Simulation summary

[PBEsol] DyAg2In (Fm-3m), neutral Dy vacancy, 32-atom cell (remark: doubtful: the cells may be in different spin or electronic states, so their differences needn't come from the stated change): near-Fermi-level density of states (DOS, window half-width ≈ 0.4 eV) = 1.468 states/eV per atom, spin polarisation of the electronic states near the Fermi level = -68.43 %
[PBEsol] ordered CdS0.75Te0.25 (010) surface (Cm), 4.2 Å film: calculated bandgap = 2.33 eV
[LDA] niobium ditelluride (P63/mmc), isolated sheet, 1 layer: work function = 4.83 eV
[PBEsol+DMFT] Heusler MnRu2Ga (Fm-3m), substitutional indium impurity at the gallium site (In_{Ga}), 1 in 8 (remark: not the ground state): largest persistent d-electron local moment in the paramagnet = 2.946 Bohr magnetons, max. instantaneous d moment = 3.252 Bohr magnetons
[PBEsol] YB2C2 (P4/mbm), neutral boron monovacancy (V_{B}), 40-atom cell, from the pure elements: E_f = 3.07 eV
[LDA] MoZnInF6 (P312), (11-20) surface, 8.2 Å film: electron affinity = 3.74 eV
[PBEsol] LaPdSb2 (100) surface (P4/nmm), 8.9 Å film: work function = 3.78 eV
[PBEsol] La3Rh9B2Ge (P-3m1), neutral La vacancy (site 2 of 2), 30-atom cell: near-Fermi-level density of states (DOS, window half-width ≈ 0.4 eV) = 0.732 states/eV per atom
[HSE06] Pb2GeBr6 (P-31m), isolated sheet, 2 layers: electron affinity = 3.85 eV
[SevenNet-l3i5 (machine-learned potential)] Sc4CNO2 (I4/mmm), neutral carbon monovacancy (V_{C}), 40-atom cell, from the pure elements: E_f = 2.23 eV
[N12] Ti3SiC (Cmcm), substitutional zirconium impurity at the titanium site (Zr_{Ti}) (14-fold site), 1 in 18 (remark: doubtful: it includes the strain energy of another functional's geometry): substitution energy E_sub = 0.26 eV
[PET-OMat-S (machine-learned potential)] TaMnRuGa (F-43m): v_L (polycrystal) = 5.325 km s⁻¹, transverse wave speed c_T in a polycrystalline solid = 2.747 km s⁻¹, Debye temperature derived from elastic moduli = 377.6 K
[HSE06] chromium gallium carbide (R-3m): calculated bandgap = 0.00 eV [experiment: Cr2GaC (Cr2AlC type, P63/mmc): band gap = 0 eV (a metal, no gap)]
[HSE06] BaSrPdGa (11-20) surface (R3m), 6.7 Å film: work function = 2.62 eV
[TASK] HfTiSnS6 (Cm): directional harmonic mean hole mass ⟨1/m_h*⟩⁻¹ = 0.983 m₀
[PBEsol] TaRhNiZn (I-4m2): bulk modulus K = 226 GPa
[HSE06] Sn5S6 (010) surface (C2/m), 11.2 Å film: mean nearest-neighbour (NN) spacing = 2.557 Å, separation of the film's two opposite outermost atomic planes = 9.487 Å, min. internuclear distance = 2.414 Å
[rev-vdW-DF2] Ta2BSe2 (R-3m), isolated sheet, 1 layer: calculated bandgap = 0.00 eV
[PET-OMat-S (machine-learned potential)] purple plague (AuAl2) (Fm-3m), substitutional silicon impurity at the aluminum site (Si_{Al}), 1 in 16: substitution energy E_sub = 0.74 eV
[HSE06] TiCuB (Cmcm): near-Fermi-level density of states (DOS, window half-width ≈ 0.4 eV) = 0.235 states/eV per atom
[PBEsol] HoCu2Si2 (100) surface (I4/mmm), 7.8 Å film: surface energy = 1.76 J/m²
[PBEsol] Hf2Zn (100) surface (I4/mmm), 6.4 Å film: near-Fermi-level density of states (DOS, window half-width ≈ 0.2 eV) = 1.371 states/eV per atom
[SOGGA] barium vanadium sulfide, (110)-oriented slab, about 11 Å thick, with Te for the outermost S: work function = 3.84 eV
[PBEsol] Sr6AlInO2 (Fm-3m): v_L (polycrystal) = 4.081 km s⁻¹, transverse wave speed c_T in a polycrystalline solid = 2.236 km s⁻¹, Debye temperature derived from elastic moduli = 247.1 K
[PET-MAD-S 1.6+D3(BJ) (machine-learned potential)] Zr2Sn3S10 (P-3m1), neutral tin monovacancy (V_{Sn}) (site 2 of 2), 45-atom cell, from the pure elements: E_f = 3.37 eV
[LDA] In5NP3As (010) surface (Cm), 4.0 Å film: ionisation energy = 5.60 eV
[r²SCAN] Pt2NiAl3 (R3m), substitutional indium impurity at the aluminum site (In_{Al}) (site 1 of 3), 1 in 12: near-Fermi-level density of states (DOS, window half-width ≈ 0.4 eV) = 0.490 states/eV per atom
[PBEsol] Sc4RuCu2Ga (R-3m): mean atomic volume = 16.8 Å³ per atom
[WC] PtSi2 (110) surface (Pnnm), 12.3 Å film (remark: doubtful: it includes the strain energy of another functional's geometry): surface energy = 1.38 J/m²
[r²SCAN] GeSi2O6 (C2/c), (001) surface, 9.0 Å film: ionisation energy = 8.58 eV
[TM] ScIrAl2 (001) surface (Cmcm), 10.5 Å film: work function = 4.02 eV
[r2SCAN+rVV10] Rh2NiAl4 (R-3m), neutral nickel monovacancy (V_{Ni}), 28-atom cell, from the pure elements: E_f = 1.62 eV